DFT results

compound; space group; case; method; remark; calculated band gap [eV]; expt.
TiSiO4; No. 113; (100)-oriented surface, 6.6 Å film; HSE12; -; 4.57; -
YScPd; P-62m; -; r²SCAN-L; -; 0.00; -
LiCdBO3; No. 2; (001)-oriented surface, 11.0 Å film; DFT-PBEsol; -; 2.71; -
CoNiCu3; No. 107; -; DFT-r2SCAN; -; 0.00; -
N-phase NaNbO3; -; -; DD-RSH-CAM; -; 5.37; NaNbO3 (Pbcm): band gap 3.26 eV
Zn4SeTe2S; Cm; -; DFT-HSE06; -; 1.96; -
Co3Al2Si; No. 123; (110)-oriented surface, 3.9 Å film; HISS; -; 0.00; -
SnNb2O6; No. 15; (001)-oriented surface, 8.3 Å film; HSE03; -; 3.26; bulk SnNb2O6 (C2/c): optical gap 2.3 eV (powder, diffuse reflectance)
ordered MgSe0.5Te0.5; No. 160; (11-20)-oriented surface, 15.3 Å film; revTPSS; -; 2.46; -
Rb2Tl3AgO2S; No. 25; -; PBEsol+D3(BJ); doubtful: the gap is so narrow that the bands may be crossed or inverted; 0.12; -
Cu2SiS3; No. 44; -; DFT (LDA); -; 0.23; Cu2SiS3 (phase not stated): band gap 2.56 eV
Ni2CuAl; No. 139; (100)-oriented surface, 7.4 Å film; DFT-r2SCAN; -; 0.00; -